{"formula": "YNbCS", "sg": "R3m", "case": "at 1.5 GPa", "xc": "DFT (PBE)", "density of states within about 0.2 eV of the Fermi energy [states/eV per atom]": 0.273, "⟨vF⟩ [10⁵ m/s]": 3.199}
{"formula": "CaFe2P2", "sg": "I4/mmm", "case": "at 2.5 GPa", "xc": "DFT (PBEsol)", "density of states within about 0.2 eV of the Fermi energy [states/eV per atom]": 0.415}
{"formula": "MgCuSnGeO6", "sg": "R3", "xc": "DFT (PBEsol)", "density of states within about 0.2 eV of the Fermi energy [states/eV per atom]": 0.406, "spin polarisation in the vicinity of the Fermi level [%]": -99.95, "highest spin moment of any atom [μ_B]": 0.619}
{"formula": "MoN", "sg": "P63/mmc", "xc": "r2SCAN meta-GGA", "density of states within about 0.2 eV of the Fermi energy [states/eV per atom]": 0.364}
{"formula": "KSbCrO3", "sg": "Imm2", "xc": "r2SCAN meta-GGA", "density of states within about 0.2 eV of the Fermi energy [states/eV per atom]": 0.264, "spin polarisation in the vicinity of the Fermi level [%]": 36.16, "highest spin moment of any atom [μ_B]": 2.409}
{"formula": "Nb2W3C2N3", "sg": "P-6m2", "xc": "RPBE", "density of states within about 0.2 eV of the Fermi energy [states/eV per atom]": 0.266}
{"formula": "MnHg", "sg": "Pm-3m", "case": "constrained to the MnZn lattice", "xc": "MS2", "density of states within about 0.2 eV of the Fermi energy [states/eV per atom]": 0.526, "⟨vF⟩ [10⁵ m/s]": 4.108, "spin polarisation in the vicinity of the Fermi level [%]": -21.72, "highest spin moment of any atom [μ_B]": 2.995}
{"formula": "AuNi2Sn", "sg": "P-6m2", "xc": "DFT (PBEsol)", "density of states within about 0.2 eV of the Fermi energy [states/eV per atom]": 0.537, "⟨vF⟩ [10⁵ m/s]": 4.540}
{"formula": "FePtNi6", "sg": "P4/mmm", "case": "-4.5% biaxial strain in (001), no Poisson relaxation", "xc": "WC", "density of states within about 0.2 eV of the Fermi energy [states/eV per atom]": 1.193, "spin polarisation in the vicinity of the Fermi level [%]": -50.66, "highest spin moment of any atom [μ_B]": 2.649}
{"formula": "RuCoAs", "sg": "P4/nmm", "xc": "DFT (PBE)", "density of states within about 0.2 eV of the Fermi energy [states/eV per atom]": 0.872, "spin polarisation in the vicinity of the Fermi level [%]": -24.07, "highest spin moment of any atom [μ_B]": 0.934}
{"formula": "1T-MoTe2", "sg": "P-3m1", "xc": "optB88-vdW", "density of states within about 0.2 eV of the Fermi energy [states/eV per atom]": 0.387}
{"formula": "GaAlBi2", "sg": "P3m1", "xc": "DFT (PBE)", "remark": "doubtful: the k-mesh, or the interpolation on it, may be too coarse", "density of states within about 0.2 eV of the Fermi energy [states/eV per atom]": 0.040}